Computed values

Formula; Symmetry; Case; Theory; Remark; Result
Zr6Ti4AgPd; I4/mmm; -; r²SCAN+rVV10; -; mean density of states in a window of roughly ±0.4 eV centred on E_F 1.051 states/eV per atom
B2 PdCu; Pm3̄m, no. 221; -; r²SCAN+SOC; -; mean density of states in a window of roughly ±0.4 eV centred on E_F 1.058 states/eV per atom
Ti₅In; P2/m, no. 10; -; OFR2; -; mean density of states in a window of roughly ±0.4 eV centred on E_F 1.277 states/eV per atom
Hf₂SnSb₃; P4̄m2, no. 115; -; LDA; -; mean density of states in a window of roughly ±0.4 eV centred on E_F 0.368 states/eV per atom
MnPtO4; I41md; -; LDA; not the ground state; "mean density of states in a window of roughly ±0.4 eV centred on E_F 0.479 states/eV per atom; spin polarization around the Fermi energy 15.61 %; max. atomic spin moment m_s 2.312 μ_B"
VTaC₂; P4mm, no. 99; -; HSE06; -; mean density of states in a window of roughly ±0.4 eV centred on E_F 0.340 states/eV per atom
Ag₂In₃Sn; Fmm2, no. 42; -; r2SCAN; -; mean density of states in a window of roughly ±0.4 eV centred on E_F 0.340 states/eV per atom
Co₃Ir₃Ni₂Si₄; I4̄2m, no. 121; -; r2SCAN; -; "mean density of states in a window of roughly ±0.4 eV centred on E_F 0.788 states/eV per atom; max. Γ phonon freq. (computed cell) 419.6 cm-1; alloy formation enthalpy from the P4̄m2 parent compounds Ir₃NiSi₂ and Co₃NiSi₂ 25.43 meV atom⁻¹"
WNbS₂Se₂; Amm2, no. 38; -; r2SCAN; -; mean density of states in a window of roughly ±0.4 eV centred on E_F 0.445 states/eV per atom
Sc₃Cu₂In; P4/mmm, no. 123; -; r2SCAN; -; "mean density of states in a window of roughly ±0.4 eV centred on E_F 0.732 states/eV per atom; max. Γ phonon freq. (computed cell) 241.9 cm-1"
Ti₃CoRh₂; P4/mmm, no. 123; -; LDA; -; "mean density of states in a window of roughly ±0.4 eV centred on E_F 1.259 states/eV per atom; max. atomic spin moment m_s 0.000 μ_B"
Pt₃TeSSe₄; Cm, no. 8; -; r²SCAN+D3(BJ); -; "mean density of states in a window of roughly ±0.4 eV centred on E_F 0.230 states/eV per atom; max. Γ phonon freq. (computed cell) 317.6 cm-1; alloy formation enthalpy from the Cm parent compounds Pt₃S₂Se₄ and Pt₃Te₂Se₄ 8.044 meV atom⁻¹"
Ca₂PtAuP₂; Amm2, no. 38; -; r²SCAN+SOC; -; mean density of states in a window of roughly ±0.4 eV centred on E_F 0.275 states/eV per atom
LuB; P2₁/m, no. 11; -; WC; -; mean density of states in a window of roughly ±0.4 eV centred on E_F 0.590 states/eV per atom
Mn5Fe3N2; I4/mmm; -; PBEsol; doubtful; "mean density of states in a window of roughly ±0.4 eV centred on E_F 1.127 states/eV per atom; spin polarization around the Fermi energy 9.64 %; Hill shear modulus 150.1 GPa; Hill-averaged Young's modulus 373.8 GPa; max. Γ phonon freq. (computed cell) 782.8 cm-1; max. atomic spin moment m_s 2.593 μ_B"
rock salt AlSb; Fm3̄m, no. 225; -; HSE03; -; "mean density of states in a window of roughly ±0.4 eV centred on E_F 0.451 states/eV per atom; max. Γ phonon freq. (computed cell) 210.2 cm-1"
WCo₃AlCu; I4/mmm, no. 139; -; LDA; -; "mean density of states in a window of roughly ±0.4 eV centred on E_F 1.047 states/eV per atom; spin polarization around the Fermi energy -9.98 %; max. atomic spin moment m_s 0.292 μ_B"
WRhO4; Cmmm; on the lattice of WCrO4; MGGAC; -; mean density of states in a window of roughly ±0.4 eV centred on E_F 0.156 states/eV per atom
Zr₃NbTi₄Ge₄; Amm2, no. 38; -; HISS; -; mean density of states in a window of roughly ±0.4 eV centred on E_F 0.602 states/eV per atom
TaRhAuMn; I-4m2; on the lattice of TaRhNiMn; PBEsol; -; "mean density of states in a window of roughly ±0.4 eV centred on E_F 0.638 states/eV per atom; max. Γ phonon freq. (computed cell) 275.2 cm-1; max. atomic spin moment m_s 2.463 μ_B"
LaAu₂ZnGa; F222, no. 22; -; PBEsol; -; mean density of states in a window of roughly ±0.4 eV centred on E_F 0.597 states/eV per atom
Sc₆BCSn₂; Fm3̄m, no. 225; -; WC; -; mean density of states in a window of roughly ±0.4 eV centred on E_F 0.373 states/eV per atom
Ca₂CoNi₂; C2/m, no. 12; -; HSE06; not the ground state; "mean density of states in a window of roughly ±0.4 eV centred on E_F 0.391 states/eV per atom; max. atomic spin moment m_s 2.038 μ_B"
In3Al2SbTe6; C2/m; -; r²SCAN+SOC; -; mean density of states in a window of roughly ±0.4 eV centred on E_F 0.241 states/eV per atom
La₂Co₅PtAl₄; Cmmm, no. 65; -; r2SCAN; -; "mean density of states in a window of roughly ±0.4 eV centred on E_F 0.655 states/eV per atom; spin polarization around the Fermi energy -33.80 %; max. atomic spin moment m_s 1.301 μ_B"
TaV₃Pt₄; I4/mmm, no. 139; -; PBEsol; -; "mean density of states in a window of roughly ±0.4 eV centred on E_F 0.788 states/eV per atom; Hill shear modulus 153.0 GPa; Hill-averaged Young's modulus 386.0 GPa; max. Γ phonon freq. (computed cell) 269.3 cm-1; alloy formation enthalpy from the P4/mmm parent compounds VPt and TaPt 8.348 meV atom⁻¹; Poisson's ratio ν_H in the Hill approximation 0.262"
Lu₂HfIr₃Co₃In₃; Imm2, no. 44; -; rev-vdW-DF2; not the ground state; "mean density of states in a window of roughly ±0.4 eV centred on E_F 0.521 states/eV per atom; spin polarization around the Fermi energy 15.57 %; max. atomic spin moment m_s 0.622 μ_B"
PdAuIn₂; P3̄m1, no. 164; -; r²SCAN+D3(BJ)+SOC; -; mean density of states in a window of roughly ±0.4 eV centred on E_F 0.380 states/eV per atom
MgHgSe2; P4/mmm; -; WC; -; mean density of states in a window of roughly ±0.4 eV centred on E_F 0.243 states/eV per atom
ordered Sr₀.₅Ca₀.₅RuSi₀.₂₅Ge₀.₇₅; I4mm, no. 107; +0.8% biaxial strain parallel to (001); PBEsol; -; "mean density of states in a window of roughly ±0.4 eV centred on E_F 0.437 states/eV per atom; E_strain 1.340 meV atom⁻¹; average in-plane stress (tensile positive) 1.325 GPa"
Sr2N2Cl; C2/c; -; r²SCAN-L; -; mean density of states in a window of roughly ±0.4 eV centred on E_F 0.417 states/eV per atom
WNb₂AlC₂; P3m1, no. 156; -; HSEsol; -; mean density of states in a window of roughly ±0.4 eV centred on E_F 0.344 states/eV per atom